First-principles data

Compound  System  Method  Energy of formation [eV]
InGa$_3$Se$_3$S  neutral vacant selenium site (Va$_{\mathrm{Se}}$) (next to 3 Ga) in a sheet, 48-atom simulation cell, with respect to the elemental phases  r2SCAN+D3(BJ)  3.2